| compound | space group | case | functional | remark | result | measured |
|---|---|---|---|---|---|---|
| CdAl3 | P-6m2 | - | GGA-PBEsol | doubtful | density of states N(E) averaged over approximately E$_{F}$ ± 0.2 eV 0.309 states/eV per atom; ⟨v$_{F}$⟩ 10.86 10⁵ m/s | - |
| Co3Au3Sn2 | R-3m | - | GGA-PBEsol | - | density of states N(E) averaged over approximately E$_{F}$ ± 0.2 eV 0.900 states/eV per atom; electron spin polarization in an energy window around E$_{F}$ -55.33 %; highest spin moment of any atom 1.676 Bohr magnetons | - |
| TaZrCu | I4mm | - | GGA-PBE | - | density of states N(E) averaged over approximately E$_{F}$ ± 0.2 eV 0.941 states/eV per atom | - |
| FePd (iron palladium) | Pm$\bar{3}$m | pressure: 1.5 GPa | r²SCAN | not the ground state | density of states N(E) averaged over approximately E$_{F}$ ± 0.2 eV 1.022 states/eV per atom; ⟨v$_{F}$⟩ 3.415 10⁵ m/s; electron spin polarization in an energy window around E$_{F}$ -77.94 %; highest spin moment of any atom 3.242 Bohr magnetons | FePd (CuAuI type, P4/mmm) at ambient pressure: ordered moment = 2.85 μB (for Fe) |
| NaCl-type thorium nitride | - | - | GGA-PBEsol | - | density of states N(E) averaged over approximately E$_{F}$ ± 0.2 eV 0.465 states/eV per atom; ⟨v$_{F}$⟩ 7.414 10⁵ m/s; G$_{VRH}$ 93.71 GPa; modulus of elasticity (Hill average) 242.0 GPa; elastic stiffness constant C$_{11}$ 367.1 GPa; elastic stiffness constant C$_{12}$ 106.5 GPa | - |
| HfS (hafnium monosulfide) | Fm$\bar{3}$m | - | GGA-PBEsol | - | density of states N(E) averaged over approximately E$_{F}$ ± 0.2 eV 0.589 states/eV per atom; ⟨v$_{F}$⟩ 8.499 10⁵ m/s | - |
| HfZrTiN$_{3}$ | P3m1 | biaxial ε$_{∥}$ = -3%, (0001) plane | WC | - | density of states N(E) averaged over approximately E$_{F}$ ± 0.2 eV 0.320 states/eV per atom | - |
| Y$_{2}$MnFeO$_{6}$ | Fm$\bar{3}$m | - | LDA | - | density of states N(E) averaged over approximately E$_{F}$ ± 0.2 eV 0.238 states/eV per atom; electron spin polarization in an energy window around E$_{F}$ -97.12 %; highest spin moment of any atom 3.494 Bohr magnetons | - |